DFT results

(111) surface of silicon with every outermost atom terminated by a single hydrogen atom, etch step (*Si)SiHCl2 + HF(g) → *SiH + SiHCl2F(g) (HF breaking the last Si-Si back bond), supercell cross-section 1.15 nm²
functional: transition-state theory on HSE06-D3(BJ)//r2SCAN+rVV10 with a CCSD(T) cluster correction
remark: r2SCAN+rVV10 missed its lab check on barriers
decadic logarithm of the barrier-crossing frequency per vacant site in s⁻¹ from the gas at 1 Torr and 25 °C: -24.3
decadic logarithm of the barrier-crossing frequency per vacant site in s⁻¹ from the gas at 1 Torr and 250 °C: -12.7
decadic logarithm of the barrier-crossing frequency per vacant site in s⁻¹ from the gas at 1 Torr and 600 °C: -6.4
common logarithm of the rate coefficient in s⁻¹ for crossing the barrier from the adsorbed state at 25 °C: -17.5

α-cristobalite SiO2(101) surface with 4.9 single silanols/nm², etch step (*O)SiF3 + HF(g) → *OH + SiF4(g) (HF breaking the last Si-O back bond), supercell cross-section 1.63 nm²
functional: transition-state theory on HSE06-D3(BJ)//r2SCAN+rVV10 with a ωB97M-V cluster correction
remark: r2SCAN+rVV10 missed its lab check on barriers
decadic logarithm of the barrier-crossing frequency per vacant site in s⁻¹ from the gas at 1 Torr and 25 °C: -9.4
decadic logarithm of the barrier-crossing frequency per vacant site in s⁻¹ from the gas at 1 Torr and 250 °C: -4.4
decadic logarithm of the barrier-crossing frequency per vacant site in s⁻¹ from the gas at 1 Torr and 600 °C: -1.7
common logarithm of the rate coefficient in s⁻¹ for crossing the barrier from the adsorbed state at 25 °C: -8.1
common logarithm of the rate coefficient in s⁻¹ for crossing the barrier from the adsorbed state at 250 °C: 0.6
common logarithm of the rate coefficient in s⁻¹ for crossing the barrier from the adsorbed state at 600 °C: 5.2